First-principles data

[PBEsol+DMFT] T′-La2CuO4 [I4/mmm], +1.6% biaxial strain in the (100) plane: largest lasting moment of a d shell in the paramagnet = 0.146 μB, largest instantaneous moment of a d shell = 0.723 μB, mass enhancement of the quasiparticles = 1.426
[PBEsol+DMFT] NbCoNiAl [F4̄3m, no. 216], biaxially strained by -1% in the (001) plane: largest lasting moment of a d shell in the paramagnet = 0.433 μB, largest instantaneous moment of a d shell = 1.716 μB, mass enhancement of the quasiparticles = 1.528
[PBEsol+DMFT] SrCu₂O₄ [I4₁/a, no. 88]: largest lasting moment of a d shell in the paramagnet = 0.000 μB, largest instantaneous moment of a d shell = 0.833 μB
[PBEsol+DMFT] Ba₂CoAgN [P4/mmm, no. 123]: largest lasting moment of a d shell in the paramagnet = 1.044 μB, largest instantaneous moment of a d shell = 1.786 μB, mass enhancement of the quasiparticles = 2.632
[PBEsol+DMFT] HfV₃O₆ [R3̄, no. 148], biaxially strained by -0.8% in the (0001) plane: largest lasting moment of a d shell in the paramagnet = 0.000 μB, largest instantaneous moment of a d shell = 1.619 μB
[PBEsol+DMFT] TiNiSi-type MnCoSi: largest lasting moment of a d shell in the paramagnet = 2.933 μB, largest instantaneous moment of a d shell = 3.226 μB
[PBEsol+DMFT] Ba₂VO₃H [Immm, no. 71]: largest lasting moment of a d shell in the paramagnet = 1.971 μB, largest instantaneous moment of a d shell = 2.215 μB
[PBEsol+DMFT] ZrFe2B4 [Immm]: largest lasting moment of a d shell in the paramagnet = 0.804 μB, largest instantaneous moment of a d shell = 1.885 μB, mass enhancement of the quasiparticles = 2.040
[PBEsol+DMFT] bcc Fe [Im-3m], +2% biaxial strain in the (110) plane: largest lasting moment of a d shell in the paramagnet = 1.706 μB, largest instantaneous moment of a d shell = 2.311 μB
[PBEsol+DMFT] C14H8Fe2N6O4S4 [P-1], at 8 GPa: largest lasting moment of a d shell in the paramagnet = 1.205 μB, largest instantaneous moment of a d shell = 2.015 μB
[PBEsol+DMFT] RuPd₃ [Pm3̄m, no. 221]: largest lasting moment of a d shell in the paramagnet = 0.953 μB, largest instantaneous moment of a d shell = 1.846 μB, mass enhancement of the quasiparticles = 1.656
[PBEsol+DMFT] MnNi₃Pt [I4mm, no. 107] (remark: not the ground state): largest lasting moment of a d shell in the paramagnet = 3.381 μB, largest instantaneous moment of a d shell = 3.574 μB
[PBEsol+DMFT] Cd3Y4Fe2 [P2/m], on the lattice of Mg3Y4Fe2: largest lasting moment of a d shell in the paramagnet = 1.378 μB, largest instantaneous moment of a d shell = 2.137 μB, mass enhancement of the quasiparticles = 2.222
[PBEsol+DMFT] Ta₅Mn₄Ni [P4/mmm, no. 123], biaxially strained by +1% in the (001) plane: largest lasting moment of a d shell in the paramagnet = 0.190 μB, largest instantaneous moment of a d shell = 1.763 μB, mass enhancement of the quasiparticles = 1.248
[PBEsol+DMFT] Fe₅CoRh₂ [I4/mmm, no. 139], biaxially strained by -0.75% in the (001) plane: largest lasting moment of a d shell in the paramagnet = 2.474 μB, largest instantaneous moment of a d shell = 2.725 μB
[PBEsol+DMFT] Ba₂RuFeO₆ [I4/mmm, no. 139]: largest lasting moment of a d shell in the paramagnet = 4.627 μB, largest instantaneous moment of a d shell = 4.664 μB
[PBEsol+DMFT] NbCo3Ti2 [P4/mmm]: largest lasting moment of a d shell in the paramagnet = 0.256 μB, largest instantaneous moment of a d shell = 1.749 μB, mass enhancement of the quasiparticles = 1.427
[PBEsol+DMFT] CuSO₄ [C2/c, no. 15]: largest lasting moment of a d shell in the paramagnet = 0.871 μB, largest instantaneous moment of a d shell = 0.943 μB
[PBEsol+DMFT] CoAg₂Cu₂ [I4/mmm, no. 139], biaxially strained by -1% in the (001) plane: largest lasting moment of a d shell in the paramagnet = 1.372 μB, largest instantaneous moment of a d shell = 1.740 μB, mass enhancement of the quasiparticles = 5.028
[PBEsol+DMFT] W₅Ta₄Co [P4/mmm, no. 123]: largest lasting moment of a d shell in the paramagnet = 0.862 μB, largest instantaneous moment of a d shell = 1.626 μB, mass enhancement of the quasiparticles = 1.683
[PBEsol+DMFT] FeCo8 [I4/mmm], -1% uniaxial strain along [100]: largest lasting moment of a d shell in the paramagnet = 1.655 μB, largest instantaneous moment of a d shell = 2.327 μB, mass enhancement of the quasiparticles = 2.253
[PBEsol+DMFT] epsilon-TiO, biaxially strained by -1.5% in the (0001) plane: largest lasting moment of a d shell in the paramagnet = 0.029 μB, largest instantaneous moment of a d shell = 1.472 μB, mass enhancement of the quasiparticles = 1.210
[PBEsol+DMFT] MgNdNi₂P₂ [P3̄m1, no. 164]: largest lasting moment of a d shell in the paramagnet = 0.068 μB, largest instantaneous moment of a d shell = 0.942 μB, mass enhancement of the quasiparticles = 1.205
[PBEsol+DMFT] Pb2FeBiO6 [Fm-3m]: largest lasting moment of a d shell in the paramagnet = 4.515 μB, largest instantaneous moment of a d shell = 4.568 μB
[PBEsol+DMFT] ZrV₃O₆ [R3̄, no. 148]: largest lasting moment of a d shell in the paramagnet = 0.000 μB, largest instantaneous moment of a d shell = 1.621 μB
[PBEsol+DMFT] MgIrRuFeC [Pmmm, no. 47] (remark: not the ground state): largest lasting moment of a d shell in the paramagnet = 1.928 μB, largest instantaneous moment of a d shell = 2.347 μB
[PBEsol+DMFT] Ba₂CuO₃ [Immm, no. 71]: largest lasting moment of a d shell in the paramagnet = 0.049 μB, largest instantaneous moment of a d shell = 0.683 μB, mass enhancement of the quasiparticles = 1.185
[PBEsol+DMFT] MoMnFeZn [F-43m], -4.5% biaxial strain in the (001) plane: largest lasting moment of a d shell in the paramagnet = 1.317 μB, largest instantaneous moment of a d shell = 2.334 μB, mass enhancement of the quasiparticles = 2.196
[PBEsol+DMFT] Mg7MnO8 [P4/mmm], +1% uniaxial strain along [110]: largest lasting moment of a d shell in the paramagnet = 4.818 μB, largest instantaneous moment of a d shell = 4.836 μB
[PBEsol+DMFT] ErCuO3 [R-3c] (remark: not the ground state): largest lasting moment of a d shell in the paramagnet = 0.124 μB, largest instantaneous moment of a d shell = 0.950 μB, mass enhancement of the quasiparticles = 1.336
[PBEsol+DMFT] Fe₄Ga₃Ge [R3, no. 146]: largest lasting moment of a d shell in the paramagnet = 0.990 μB, largest instantaneous moment of a d shell = 1.954 μB, mass enhancement of the quasiparticles = 2.265
[PBEsol+DMFT] D019 Fe₃Ge [P6₃/mmc, no. 194], [0001] axis strained uniaxially by +2.4%: largest lasting moment of a d shell in the paramagnet = 1.443 μB, largest instantaneous moment of a d shell = 2.167 μB, mass enhancement of the quasiparticles = 3.625